Computed values

ordered Mg$_{0.5}$Cd$_{0.25}$Zn$_{0.25}$Te in R3m, No. 160, neutral Te vacancy (VTe) (next to 1 Cd and 3 Zn), 32-atom cell
functional: AM05
computed max. energy gap near E$_F$: 1.155 eV
computed energy gap between occupied and unoccupied states: 1.155 eV

KAgInCl$_6$ in C2, No. 5
functional: DFT (r2SCAN)
E$_{form}$: -1.29 eV/atom